amorphous SiO2 with 4.1 OH per nm², acetone adsorbed, 1.45 nm² cell by rev-vdW-DF2//r²SCAN+rVV10 (remark: not checked against measurements; one patch of a glass that a learned potential made; the slab has a lower form) -> molecular adsorption energy (negative if bound) -1.14 eV
Ru (0001), bare, tetrakis(dimethylamido)hafnium adsorbed on a full inhibitor layer of trimethoxy(propyl)silane (bound by Si(nPr)(OMe)3 → SiC6H15O3* + ½ H2; 1.9 per nm²), less one molecule per cell,, 1.57 nm² cell by optB88-vdW//r²SCAN+rVV10 (remark: not checked against measurements) -> molecular adsorption energy (negative if bound) -1.62 eV